With DFT (PBEsol), we obtain for a S atom occupying a Cl lattice site in a sheet of CaZnAsCl (site fraction 1/8) a substitution energy of 2.10 eV.
Calculations on a Br atom occupying a S lattice site (site 2 of 6) in a sheet of W4MoS6Te4 (site fraction 1/18) with r2SCAN+D3(BJ)-ATM (remark: doubtful: it includes the strain energy of another functional's geometry) yield a substitution energy of 1.59 eV.
With DFT (r2SCAN), we obtain for V substituting for Ge in α-quartz GeO2 [P3121] (1 in 9) a substitution energy of -1.86 eV.
Calculations on an Al atom occupying a Mn lattice site in HMnOCl [No. 36] (site fraction 1/8) with r2SCAN+rVV10 (remark: doubtful: it includes the strain energy of another functional's geometry) yield a substitution energy of 0.48 eV.
Calculations on a P atom occupying a Te lattice site in La2BiTe [No. 166] (site fraction 1/7) with rev-vdW-DF2 (remark: doubtful: it includes the strain energy of another functional's geometry) yield a substitution energy of 0.08 eV.
With DFT (PBEsol), we obtain for a Cu atom occupying an Ag lattice site in Ru6IrAg [No. 123] (site fraction 1/4) a substitution energy of -0.78 eV.
With hybrid DFT (HSE06), we obtain for Al substituting for As in PtPd5As [P4/mmm] (1 in 4) a substitution energy of -0.79 eV.
With DFT (PBEsol), we obtain for a Mg atom occupying a Zn lattice site in Ba4AgZn [No. 123] (site fraction 1/4) a substitution energy of 0.39 eV.
With DFT (LDA), we obtain for Hf substituting for Zr in Zr3Au3Cu2 [P-62m] (1 in 9) (remark: doubtful: it includes the strain energy of another functional's geometry) a substitution energy of 0.04 eV.
Calculations on a P atom occupying a S lattice site (site 2 of 3) in Cr5S8 [No. 12] (site fraction 1/16) with DFT (PBEsol) (remark: not the ground state) yield a substitution energy of 1.17 eV.
With DFT (PBEsol), we obtain for an I atom occupying a Te lattice site in AgInSeTe [No. 160] (site fraction 1/7) a substitution energy of -0.58 eV.
With WC, we obtain for Na substituting for Sr (next to 6 Au and 12 Pd) in Sr2Pd5Au5 [Pmmm] (1 in 4) (remark: doubtful: it includes the strain energy of another functional's geometry) a substitution energy of 2.43 eV.
With SG4, we obtain for a Sr atom occupying a Lu lattice site in Lu3TlC [No. 221] (site fraction 1/24) (remark: doubtful: it includes the strain energy of another functional's geometry) a substitution energy of 2.01 eV.
With r2SCAN+rVV10, we obtain for a Na atom occupying a Ge lattice site in CuAl2-type FeGe2 (site fraction 1/16) (remark: doubtful: it includes the strain energy of another functional's geometry) a substitution energy of 0.61 eV.
With DFT (PBEsol), we obtain for a Zr atom occupying a Ta lattice site (site 2 of 2) in ordered Ta0.5Nb0.5P [No. 5] (site fraction 1/9) a substitution energy of -0.39 eV.
Calculations on a Mn atom occupying a Zn lattice site in kesterite Cu2ZnGeTe4 (site fraction 1/4) with hybrid DFT (HSE06) yield a substitution energy of -0.09 eV.